Simulation summary

sphalerite-type ZnO with Ca occupying 16.7% of the cation sublattice, stress-free, Zn₄₀Ca₈O₄₈ SQS supercell, one configuration by r²SCAN+rVV10 -> mean Bader charge of Zn 1.27 e, mean Bader charge of Ca 1.53 e, mean Bader charge of O -1.31 e
cadmium-doped wurtzite ZnS (4.17% of cation sites), stress-free, Zn₄₆Cd₂S₄₈ SQS supercell, one configuration by r²SCAN+rVV10 -> mean Bader charge of Zn 0.97 e, mean Bader charge of Cd 0.93 e, mean Bader charge of S -0.97 e
layered hexagonal Zn₀.₆₇Mg₀.₃₃O, held flat, with La substituted on 4.17% of cation sites and 2.08% of cation sites left vacant for charge compensation, stress-free, Zn₂₉Mg₁₆La₂O₄₈ SQS supercell, one configuration by r²SCAN+rVV10 -> mean Bader charge of Zn 1.30 e, mean Bader charge of Mg 1.74 e, mean Bader charge of La 2.05 e, mean Bader charge of O -1.45 e